With sX-LDA, we obtain for the AcTlSe$_{2}$(11-20) surface (R-3m) (9.0 Å film) a computed smallest direct gap of 2.098 eV.